IrCu5 (P4/mmm)
functional: WC
remark: doubtful: it includes the strain energy of another functional's geometry
energy of formation: 0.09 eV/atom

BiIn2P (P-4m2)
functional: LDA
elastic constant C44: 23.12 GPa
Poisson's ratio (Hill average): 0.329
longitudinal speed of sound in a polycrystal: 3.483 km/s
transverse speed of sound in a polycrystal: 1.759 km/s
elastic Debye temperature: 187.5 K

SnSr2O4 (Fddd)
functional: PBEsol
onset of strong absorption (10 per μm): 3.576 eV
reflectance at 589 nm: 12.07 %
refractive index at 589 nm: 2.065
extinction coefficient at 589 nm: 0.000
refractive index at 193 nm: 2.059
extinction coefficient at 193 nm: 0.802

RuO4 (C2/c), at 3 GPa
functional: r2SCAN+D3(BJ)
longest distance from O to its first shell of neighbours: 1.687 Å
change in volume: -11.25 %

ScAgSnS4 (Imma)
functional: HISS
volume: 22.1 Å³/atom

C8H10N2O3 (Cc), at 8 GPa
functional: r2SCAN+D3(BJ)
remark: without LO-TO splitting
top optical phonon: 3360 cm-1

Au2La (Cmmm)
functional: WC
density of states within about 0.4 eV of the Fermi level: 0.719 states/eV per atom

PbCs2Te2 (Ibam)
functional: r2SCAN
remark: doubtful
mean electron mass: 1.32 m_e